According to DFT (r2SCAN), the (100) face of CdHg2SeTe2 (Imm2) (4.5 Å film) has an avg. NN distance rNN of 2.681 Å, a height difference between the highest and lowest nuclei in the film of 3.006 Å and a separation of the closest pair of atoms of 2.577 Å.
At the DFT (r2SCAN) level, the (010) face of IrNiY2 (Amm2) (5.8 Å film) shows an avg. NN distance rNN of 2.646 Å, a height difference between the highest and lowest nuclei in the film of 4.029 Å and a separation of the closest pair of atoms of 2.396 Å.
At the DFT (r2SCAN) level, the (10-11) surface of Zr5C4 (R-3m) (5.7 Å film) shows an avg. NN distance rNN of 2.149 Å, a height difference between the highest and lowest nuclei in the film of 4.320 Å and a separation of the closest pair of atoms of 2.083 Å.
According to DFT (PBEsol), the (10-10) face of Co3SiU2 (P6_3/mmc) (4.4 Å film) (remark: doubtful) has an avg. NN distance rNN of 2.475 Å, a height difference between the highest and lowest nuclei in the film of 2.929 Å and a separation of the closest pair of atoms of 2.337 Å.